Calculated properties

Task: estimate the optB88-vdW//rev-vdW-DF2 result for the reaction Ni(Me-amd)* → Ni* + Me-amd* on Ni/Si-terminated NiSi(111) (Me-amd: N,N'-dimethylacetamidinate) (remark: this method puts whole depositions too far uphill).
Answer: reaction energy E_rxn, non-interacting separate adsorbates -0.06 eV

Q: What does HSE06 ΔSCF on r²SCAN+rVV10 geometries give for a C atom (bonded to 3 H and In; C-In 2.16 Å) of intact adsorbed (3-dimethylaminopropyl)dimethylindium on pristine am-InGaZnO4 surface (adsorbed at an areal density of 0.86/nm²) (remark: its lab check passed, but had no case like this; one small patch, and a learned potential made the glass; partly dissociated, with a bond stretched by over 18%; at best metastable, as a reacted form is lower)?
A: The binding energy E_b of the carbon 1s level with respect to the vacuum level of the surface without adsorbates (calibrated to one measured line) is 290.20 eV.

Task: estimate the transition-state theory on r²SCAN+rVV10 result for the reaction O-H* + MoCl5 → O-MoCl4* + HCl at a full inhibitor layer of acetic acid (bound by AcOH + OH* → C2H3O2* + H2O; 3.4 per nm²), less one molecule per cell, on a-SiO2 (4.1 OH/nm²) (supercell area 1.45 nm², p_gas = 10 Pa) (remark: not checked against measurements; one patch of a glass that a learned potential made; the slab has a lower form; with estimated vibrations).
Answer: log10 of the net rate per site in s⁻¹ at 250 °C, ignoring competing reactions -2.3, log10 of the net rate per site in s⁻¹ at 400 °C, ignoring competing reactions -1.9 and log10 of the net rate per site in s⁻¹ at 550 °C, ignoring competing reactions -1.7

Q: What does r²SCAN + transition-state theory with a kT/h prefactor give for O vacancy in the vicinity of the a-InGa3Zn2O8/a-HfO2 interface (0.7 Å into the amorphous InGa3Zn2O8 from interface 1, total charge +1, reaction: H in the O vacancy → the vacancy + H on a nearby anion) (remark: one path at one site in one model; not checked against measurements)?
A: The log10(k_forward [s⁻¹]), ZPE included, at 125 °C is 3.7, the log10(k_forward [s⁻¹]), ZPE included, at 400 °C is 7.7, the common logarithm of the zero-point-corrected back-reaction rate in s⁻¹ at 125 °C is 1.4 and the common logarithm of the zero-point-corrected back-reaction rate in s⁻¹ at 400 °C is 6.3.